- monoclinic titanium orthosilicate (space group P2), ε_[001] = -3%, uniaxial: rigid-ion Morse (force field) volume 15.2 Å3/atom
- tetragonal NiAgCu$_2$ (space group P4mm): EAM (force field) bulk modulus K 113 GPa